DFT results

| Crystal | Symmetry | Case | Method | Formation energy [eV/atom] |
|---|---|---|---|---|
| Na₂LiSn₃N₃ | Cmc2₁ | - | r²SCAN+rVV10 | -0.25 |
| CsHf₆Si₁₀Te₂ | P-4m2 | - | r²SCAN+rVV10 | -0.69 |
| ScIn2(BO3)3 | C2/c | - | DFT (r2SCAN) | -2.62 |
| PbTe₁₅S₇O₅₂(SO₄) | P1 | spin polarisation off | r²SCAN+rVV10 | -1.26 |